Simulation summary

Formula  Symmetry  System  Functional  Remark  E_surf [J m-2]
Al2 Au1 Ba1 Ge1  I4mm, No. 107  (100) face, 8.9 Å thick film  hybrid DFT (HSE06)  doubtful: it includes the strain energy of another functional's geometry  0.9